Q: What does PET-OMat-S (machine-learned potential) give for LaAuAl3 (I4mm)?
A: The atomic volume is 21.0 Å³ per atom.

Q: What does r2SCAN give for S3Sr (Aea2, #41)?
A: The atomic volume is 25.2 Å³ per atom.